DFT results

compound & space group & case & functional & remark & result & lab value \\
\hline
LaScAs2O8 & I-4m2 & - & DFT-HSE06 & - & computed E$_{gap}$ 5.2 eV & - \\
zinc-blende GaN(110) surface & - & 6.4 Å thick layer & DFT-HSE06 & - & electron affinity 3.9 eV & GaN (P63mc): electron affinity 4.1 eV (n-type) \\
L12 NiPt3 & Pm-3m & Mn substituting for Ni, 1 in 8 & r2SCAN+rVV10 & doubtful & M$_{tot}$ per cell 15.06 μ_B & - \\
ordered CsMgBrCl$_{0.5}$I$_{1.5}$ & Pm & - & MACE-MPA-0 (machine-learned potential) & - & highest Gamma-point phonon wavenumber of the calculated cell 281.2 cm-1; energy relative to the composition-weighted average of Cs$_{2}$Mg$_{2}$Br$_{3}$I$_{3}$ and Cs$_{2}$Mg$_{2}$Cl$_{3}$I$_{3}$ in their Pm forms 1.741 meV per atom & - \\
HfZr3N4 & Pm-3m & - & DFT-PBEsol & - & polycrystalline P-wave velocity 7.411 km s⁻¹; polycrystalline shear wave velocity 4.275 km s⁻¹; Debye characteristic temperature from elastic data 622.8 K & - \\
ordered Mg$_{0.5}$Hg$_{0.5}$Se & P3m1 & antimony-on-selenium substitution (next to 1 Hg and 3 Mg), doped with 5.56% antimony & PBE0 & - & computed energy gap between occupied and unoccupied states 1.239 eV; M$_{tot}$ per cell 1 μ_B; maximum local spin moment 0.277 μ_B & - \\
ordered AgIn$_{0.5}$Ga$_{0.5}$Se$_{2}$ & I-4 & neutral vacant gallium site, relative to the pure elements, supercell of 32 atoms & DFT-PBEsol & - & ΔE$_{f}$ 3.3 eV & - \\
D019 ZrNi$_{3}$ & P6$_{3}$/mmc & neutral zirconium on the nickel site, 24-atom supercell, Ni-rich conditions & MACE-MPA-0 (machine-learned potential) & - & ΔE$_{f}$ 3.4 eV & - \\
Cd3SSe2 & Imm2 & (010) surface, 19.1 Å film & HSE06@PBE & - & electron affinity 4.5 eV & - \\
ordered Zr$_{0.5}$Ti$_{0.5}$N & R-3m & neutral zirconium on the titanium site, relative to the pure elements, supercell of 28 atoms & LAK & doubtful: it includes the strain energy of another functional's geometry & ΔE$_{f}$ 0.4 eV & - \\
Sc$_{3}$CoC$_{4}$(010) surface & Immm & 8.6 Å thick layer & DFT-PBEsol & - & mean NN distance 1.808 Å; distance between the top and bottom atomic planes of the slab 7.538 Å; shortest interatomic contact 1.345 Å & - \\
ordered Hf$_{0.5}$Ti$_{0.5}$B & Pmn2$_{1}$ & - & DFT-PBE & - & computed E$_{gap}$ 0.0 eV & - \\
ThTc$_{2}$Si$_{2}$ & I4/mmm & germanium-on-silicon substitution, +1.6% biaxial strain in the (001) plane (indexed on the ordered cell), 1 in 10 & DFT-PBEsol & - & substitutional energy 0.5 eV & - \\
ordered GaP$_{0.5}$As$_{0.5}$ & R3m & carbon-on-arsenic substitution (site 1 of 2), site fraction 1/8 & DFT-PBE & doubtful: it includes the strain energy of another functional's geometry & substitutional energy 2.7 eV & - \\
C & - & P substituting for C in a sheet, 1 in 32 & DFT-PBEsol & - & electron affinity 4.3 eV & - \\
VNbO$_{4}$ & Imm2 & - & PET-OMat-S (machine-learned potential) & - & incompressibility 104 GPa & - \\
TlInGeCl3I3 & No. 160 & - & DFT-PBE & - & D$_{calc}$ 4.395 g/cm3; mean NN distance 2.700 Å; a 7.866 Å; average distance d$_{avg}$ from Tl to the 12 nearest atoms 3.869 Å; average distance d$_{avg}$ from In to the 12 nearest atoms 3.926 Å & - \\
W2MoSi6 & Fmmm & (110) surface, 5.9 Å film & DFT-PBE & - & γ$_{surf}$ 2.4 J/m2 & - \\
WRuAl & P-62m & - & DFT-r2SCAN & - & computed E$_{gap}$ 0.0 eV & - \\
ordered Ga$_{0.5}$Al$_{0.5}$As & R3m & neutral vacant aluminum site (site 1 of 2), relative to the pure elements, supercell of 32 atoms & PBE+D3(BJ) & doubtful: it includes the strain energy of another functional's geometry & ΔE$_{f}$ 3.8 eV & - \\
In$_{3}$NP$_{2}$ & P3m1 & silicon-on-nitrogen substitution, site fraction 1/4 & r2SCAN+D3(BJ)-ATM & - & substitutional energy 0.4 eV & - \\
BGaAlSb$_{3}$ & P3m1 & - & DFT-PBEsol & - & density of states within about 0.2 eV of the Fermi energy 0.043 states/eV per atom & - \\
cubic Mg$_{2}$Sn(111) surface & - & 11.8 Å thick layer & DFT-r2SCAN & - & VBM depth below vacuum 3.5 eV & - \\
ZrCuInBi & P4/nmm & - & DFT-PBE & - & formation energy from the elements -0.1 eV/atom & - \\
Sb$_{2}$Se$_{2}$Te & R-3m & lead-on-antimony substitution, site fraction 1/14 & DFT (LDA) & - & computed energy gap between occupied and unoccupied states 0.000 eV & - \\
Ag$_{3}$Sn & - & thin film exposing the (100) face, about 7 Å thick, with gold in place of the outermost silver & WC & doubtful & density of states within about 0.2 eV of the Fermi energy 0.371 states/eV per atom & - \\
Ti$_{5}$V$_{3}$Si$_{8}$ & Cmmm & - & DFT-PBEsol & - & density of states within about 0.4 eV of the Fermi energy 0.670 states/eV per atom & - \\
ordered PtIn$_{1.5}$Al$_{0.5}$(010) surface & Cmmm & 12.5 Å thick layer & DFT (LDA) & - & density of states within about 0.2 eV of the Fermi energy 0.523 states/eV per atom & - \\
R8 Ge(10-10) surface & - & H-passivated thin film, t = 9.4 Å & PET-MAD-S 1.6 (machine-learned potential) & - & surface formation energy with respect to the bulk and H$_{2}$ molecules 0.415 J/m2 & - \\
Ba$_{2}$PtAuAs$_{2}$(11-20) surface & P-6m2 & 8.8 Å thick layer & DFT-PBEsol & - & mean NN distance 2.718 Å; distance between the top and bottom atomic planes of the slab 6.995 Å; shortest interatomic contact 2.411 Å & - \\
CsRbCaZnBr6 & F-43m & - & PET-MAD-S 1.6 (machine-learned potential) & - & Hill shear modulus 12.81 GPa; Young's modulus (Voigt–Reuss–Hill average) 33.06 GPa; highest Gamma-point phonon wavenumber of the calculated cell 203.2 cm-1 & - \\
ordered InP$_{0.5}$Sb$_{0.5}$(11-20) surface & R3m & 8.8 Å thick layer & DFT-PBEsol & - & VBM depth below vacuum 4.9 eV & - \\